Calculated properties

HfWN2 in Imm2 was studied in PBEsol, where its density of states within about 0.2 eV of the Fermi level equals 0.271 states/eV per atom.